{"compound": "In2Al2N3P", "space_group": "Cm", "system": "+1% uniaxial strain along [001]", "method": "LDA", "elastic strain energy [meV per atom]": 0.766, "tension-positive uniaxial stress [GPa]": 1.670}
{"compound": "Sb2S2Se", "space_group": "R-3m", "system": "-0.75% biaxial strain in the (0001) plane", "method": "optB86b-vdW", "remark": "doubtful", "elastic strain energy [meV per atom]": 0.913}
{"compound": "Cd2HgZnS4", "space_group": "R3m", "system": "+3% uniaxial strain along [1-100], other dimensions held", "method": "r2SCAN", "elastic strain energy [meV per atom]": 5.969, "tension-positive uniaxial stress [GPa]": 2.607}
{"compound": "BaSrScNbO6", "space_group": "Cm", "system": "+0.5% biaxial strain in the (001) plane", "method": "r2SCAN", "elastic strain energy [meV per atom]": 0.648, "average in-plane normal stress (+ tensile, − compressive) [GPa]": 1.528}
{"compound": "tetragonal SiS2", "space_group": "I-42d", "system": "+2.25% shear strain between [110] and [001]", "method": "PBEsol", "elastic strain energy [meV per atom]": 1.104, "shear stress τ [GPa]": 0.725}
{"compound": "V5Ni", "space_group": "P2/m", "system": "+1.5% biaxial strain in the (001) plane", "method": "MEAM (force field)", "elastic strain energy [meV per atom]": 5.375, "average in-plane normal stress (+ tensile, − compressive) [GPa]": 4.269}
{"compound": "In2Ga2PAs3", "space_group": "P3m1", "system": "+1.2% uniaxial strain along [0001]", "method": "vdW-DF2", "elastic strain energy [meV per atom]": 1.158, "tension-positive uniaxial stress [GPa]": 1.061}
{"compound": "ordered In0.5Al0.5P", "space_group": "P3m1", "system": "-1.5% uniaxial strain along [0001]", "method": "GFN1-xTB (tight binding)", "elastic strain energy [meV per atom]": 1.984, "tension-positive uniaxial stress [GPa]": -1.775}
{"compound": "LaPtSbO6", "space_group": "P312", "system": "+1.6% biaxial strain in the (0001) plane, other dimensions held", "method": "MACE-MPA-0 (machine-learned potential)", "elastic strain energy [meV per atom]": 7.049, "average in-plane normal stress (+ tensile, − compressive) [GPa]": 4.805}
{"compound": "Al5C3N", "space_group": "P63mc", "system": "-1% biaxial strain in the (0001) plane", "method": "PBEsol", "elastic strain energy [meV per atom]": 3.141, "average in-plane normal stress (+ tensile, − compressive) [GPa]": -4.535}
{"compound": "ordered MgS0.6Se0.4", "space_group": "Cm", "system": "-2.4% biaxial strain in the (001) plane", "method": "LDA", "elastic strain energy [meV per atom]": 5.458, "average in-plane normal stress (+ tensile, − compressive) [GPa]": -1.564}
{"compound": "ZrS2", "space_group": "P63mc", "system": "-1.5% biaxial strain in the (0001) plane", "method": "BEEF-vdW", "elastic strain energy [meV per atom]": 5.273, "average in-plane normal stress (+ tensile, − compressive) [GPa]": -2.241}
{"compound": "Pb4SnS4Se", "space_group": "R-3m", "system": "+1% biaxial strain in the (0001) plane", "method": "r2SCAN", "elastic strain energy [meV per atom]": 1.348, "average in-plane normal stress (+ tensile, − compressive) [GPa]": 0.800}
{"compound": "BaSe2S", "space_group": "P-421m", "system": "-2% uniaxial strain along [100]", "method": "rSCAN", "elastic strain energy [meV per atom]": 1.129, "tension-positive uniaxial stress [GPa]": -0.643}
{"compound": "coesite (SiO2)", "system": "+1% biaxial strain in the (010) plane, other dimensions held", "method": "vdW-DF3-opt1", "elastic strain energy [meV per atom]": 1.685, "average in-plane normal stress (+ tensile, − compressive) [GPa]": 2.499}
{"compound": "MnFe2Si", "space_group": "Fm-3m", "system": "+0.75% uniaxial strain along [001]", "method": "HSE06", "remark": "doubtful", "elastic strain energy [meV per atom]": -16.22, "tension-positive uniaxial stress [GPa]": -12.23}